First-principles data

- nickel arsenide sulfide (NiAsS) (Pca21, #29), (100) slab, 11.2 Å film: HSE06 density of electronic states g(E) within roughly 0.2 eV on either side of the Fermi level 0.235 states/eV per atom
- YPt9Ga2 (P4/mmm, #123), neutral Pt vacancy (site 2 of 4), 24-atom cell: r²SCAN density of electronic states g(E) within roughly 0.4 eV on either side of the Fermi level 0.556 states/eV per atom
- β-MoGe2 (I4/mmm), Pt substituting for Ge, 1 in 18: OFR2 density of electronic states g(E) within roughly 0.4 eV on either side of the Fermi level 0.400 states/eV per atom
- Hf2ZrCrN4 (Pmmm): r2SCAN+rVV10 volume per atom 11.1 A^3/atom
- NbMoSe4, neutral Nb vacancy in a sheet, 36-atom cell: optB86b-vdW density of electronic states g(E) within roughly 0.4 eV on either side of the Fermi level 0.467 states/eV per atom
- Sr2Ag4In3Al (P-4m2, #115), neutral In vacancy (4-fold site), 30-atom cell: PBEsol density of electronic states g(E) within roughly 0.4 eV on either side of the Fermi level 0.515 states/eV per atom
- Hf3RhAu2Al3 (P-62m, #189): PET-MAD-S 1.6 (machine-learned potential) E_form -0.76 eV atom⁻¹
- Sn4PSe3 (I4/mmm), (100) surface, 8.7 Å film: PET-MAD-S 1.6 (machine-learned potential) surface energy 0.31 J m⁻²
- MgCdSe2 (Cm, #8): HSE06 calculated largest spacing between adjacent energy levels near the Fermi level 2.457 eV, calculated energy of the lowest unoccupied state relative to the highest occupied state 2.457 eV
- Au3AgSn2 (Cmcm, #63), (010) slab, 7.6 Å film: PBEsol (remark: doubtful: the cells may differ in a second way, such as a distortion that only some of them made, so their differences needn't come from the stated change) surface energy 0.77 J m⁻²
- BiVO4 (Pbcn): HISS calculated smallest direct gap 4.449 eV
- RhIn2, film with its surfaces parallel to the (10-10) planes, about 13 Å thick, with Ga for the outermost In: HSE06 calculated VBM–CBM gap 0.00 eV
- SrGeF (R-3m, #166), (11-20) slab, 6.1 Å film: r²SCAN mean NN distance 2.454 Å, film thickness t from the outermost nuclear positions 4.512 Å, minimum nearest-neighbour distance 2.432 Å
- FeNiB2 (P21/m, #11): PBEsol calculated VBM–CBM gap 0.00 eV
- CaCu2In (Pmma, #51), (001) slab, 7.2 Å film: HISS calculated VBM–CBM gap 0.00 eV
- Ru4Cu3Al7 (P4/mmm), Ga substituting for Al (site 3 of 4), 14.3% Ga: OFR2 density of electronic states g(E) within roughly 0.4 eV on either side of the Fermi level 0.353 states/eV per atom
- Sc2Sb2Se3Te3 (Cm, #8), 2D slab, 2 layers: rev-vdW-DF2 (remark: doubtful) valence band maximum below the vacuum level 4.34 eV
- Cs2Li3I5 (C2/m, #12), (010) slab, 7.0 Å film: PBEsol valence band maximum below the vacuum level 5.35 eV
- Na2H6PtO6 (P-3, #147), 2D slab, 1 layer: r2SCAN+D3(BJ) E_form -1.15 eV atom⁻¹
- TiCu3 (Pm-3m, #221): r²SCAN volume per atom 13.1 A^3/atom
- rock-salt ZnO (Fm-3m), Sn substituting for Zn, 1 in 27: HSE06 energy of substitution 3.03 eV
- spinel GeCu2O4, Cu-site Ir, 1 in 8: LDA (remark: doubtful: it includes the strain energy of another functional's geometry) energy of substitution 2.26 eV
- Mg4NiO5 (C2/m), (100) surface, 4.3 Å film: r²SCAN surface energy 3.44 J m⁻²
- SrAgO2 (C2/m, #12), (110) slab, 8.6 Å film: r²SCAN work function φ 5.66 eV